DFT results

- lanthanum tetrahydride in I4/mmm: r2SCAN+rVV10 calculated band gap E_g 0.00 eV
- Cd3La2Sn in P3m1: DFT (PBEsol) net spin moment 0.00 μB/atom
- In4PSr in Cmcm: r2SCAN meta-GGA α_sol (flat surface) 27 %, localised surface plasmon Q factor (−ε_1/ε_2) for 532 nm light 0.62, optical reflectivity at a wavelength of 532 nm 73 %, visible light transmission (VLT) at 10 nm film thickness 18 %, polarization contrast in reflectance at 532 nm 7 points, second-highest principal plasma energy divided by the highest 0.91
- BiAsO4 in P4/nbm: r2SCAN, averaged at 300 K direction-averaged hole mass 0.64 m0
- tungsten digermanide in Pnma: r2SCAN meta-GGA volume 15.7 Å^3/atom
- Cu2CdGeO4 in C222: HSE06 hybrid DFT calculated direct gap E_g^dir 1.83 eV, D_calc 4.85 g/cm^3, formation energy ΔE_cp relative to the most competing phases 52 meV/atom
- BiNb2O8Y in P2: r2SCAN+rVV10 D_calc 6.73 g/cm^3, formation energy ΔE_cp relative to the most competing phases 10 meV/atom, E_coh 6.53 eV/atom
- Th2Hg in I4/mcm: r2SCAN meta-GGA D_calc 12.41 g/cm^3, formation energy ΔE_cp relative to the most competing phases -16 meV/atom, E_coh 4.32 eV/atom, total density of states (TDOS) at E_F 1.05 per eV per atom
- Zr3Sb in I-42m: r2SCAN+rVV10 signed spin polarisation of the current (majority +, minority −) 0.0 %, root-mean-square Fermi speed ⟨v_F²⟩^(1/2) 1.73 10⁵ m/s, minimum directional plasma frequency 1.33 eV, ρλ 37.7 10⁻¹⁶ Ω m², best-axis ρλ product 23.3 10⁻¹⁶ Ω m², highest ρλ among the transport axes 54.5 10⁻¹⁶ Ω m²
- Ag2CoF6Na in Fm-3m, temperature: 300: PET-OMat, anharmonic (SCPH), static frequency at 300 K (on a structure that the potential relaxed and DFT didn't) static frequency of the lowest-lying zone-centre optic mode at room temperature by SCPH with a machine-learning interatomic potential -53 cm⁻¹
- zinc aluminum telluride in I-4: r2SCAN meta-GGA calculated band gap E_g 2.15 eV
- Li4MgSb2 in P3m1: r2SCAN meta-GGA D_calc 3.16 g/cm^3, E_coh 2.55 eV/atom
- HoPd5Ge in P4/mmm: r2SCAN meta-GGA ΔE_f -0.68 eV/atom
- SrTl4 in I4/m: DFT (PBEsol) D_calc 10.28 g/cm^3, total density of states (TDOS) at E_F 0.42 per eV per atom
- RhH in F-43m: r2SCAN meta-GGA D_calc 9.84 g/cm^3, E_coh 3.82 eV/atom, total density of states (TDOS) at E_F 0.565 per eV per atom
- antimony arsenide in R3m: r2SCAN+rVV10 mean absorption cross section per unit volume of a small sphere in water at wavelengths from 700 to 1350 nm 2.5 μm² per μm³, mean absorption cross section per unit volume of a small sphere in water at wavelengths from 400 to 700 nm 7.2 μm² per μm³